DFT results

compound; symmetry; case; method; remark; calculated E_gap [eV]
La2IrPd; Fm-3m; -; rev-vdW-DF2; -; 0.00
Mg2Sn2GeO8; C2/m; (100) surface, 10.0 Å film; DFT-LDA; -; 2.53
FePdPt3; P-1; -; DFT (PBEsol); -; 0.00
Y3Ge2Si2; C2/m; (001) surface, 13.4 Å film; HSEsol; -; 0.00
Hf₂PtSe₄Te₂; Cm, no. 8; two-dimensional crystal, 1 layer; optB88-vdW; -; 0.24
IrPS3Se; C2/m; sheet, 2 layers; HSE06+D3; -; 2.54
MgNiSi; P4/nmm; (100) surface, 5.8 Å film; r2SCAN+rVV10; -; 0.00
FeSb₂O₆ (100) surface; P4₂/mnm, no. 136; 9.4 Å film; N12; -; 0.00
Nb₄AlC₂As (11-20) surface; P-6m2, no. 187; 6.4 Å film; AM05; -; 0.00
HfRe₂S₃Se₂Te; Cm, no. 8; -; r2SCAN+rVV10; -; 0.35
Ti₂RhC; R-3m, no. 166; -; r2SCAN+SOC; -; 0.00
Sn3Si6C; Imm2; (100) surface, 7.8 Å film; HSE06 hybrid DFT; -; 0.00
Re2SSe3; P-1; sheet, 3 layers; rVV10; -; 1.09
YRhCd₄; F-43m, no. 216; -; r2SCAN meta-GGA; doubtful: the gap is so narrow that the bands may be crossed or inverted; 0.07
Nb₅Ir₄Pd (101) surface; P4/mmm, no. 123; 11.2 Å film; HSE06 hybrid DFT; -; 0.00
gadolinium(III) telluride (Gd₂Te₃); Pnma, no. 62; -; HISS; -; 0.24
LaZnRhGe₂ (100) surface; I-4m2, no. 119; 8.3 Å film; HSE06 hybrid DFT; -; 0.00
HfPdAu₂ (001) surface; Pmmn, no. 59; 20.0 Å film; HSE06 hybrid DFT; -; 0.00
Zr3S5Te; R3; -; HSE06+D3; -; 1.37
LuCuCoP2; I-4m2; (100) surface, 5.6 Å film; DFT (PBEsol); -; 0.00
La₆Co₂Pd (11-20) surface; P-31m, no. 162; 7.0 Å film; HSE06 hybrid DFT; -; 0.00
RuAsSe (110) surface; P2₁/c, no. 14; 8.2 Å film; MVS; -; 0.26
BaCaGe; Pnma, no. 62; -; WC; -; 0.17
Al₄PAsSb₂ (11-20) surface; P3m1, no. 156; 10.3 Å film; HSE06 hybrid DFT; -; 1.64